r²SCAN+rVV10 predicts that Ta₆ReAu intermetallic in P4/mmm, #123 has a bulk modulus of 231 GPa.

DFT-r2SCAN predicts that Ir₂NbAl intermetallic in P4/mmm, #123 has a net magnetic moment of 0.00 μB/atom.

DFT-r2SCAN predicts that the (110) surface plane of monoclinic LaO₄V has a surface energy of 0.53 J/m2.

HSE06+D3 predicts that HfZr2Se6 in P-3m1 (remark: relaxed again to a c axis 7% shorter than its try's) has a bulk modulus in HSE06 of 43 GPa, a shear modulus in HSE06 of 32 GPa and a Young's modulus in HSE06 of 77 GPa.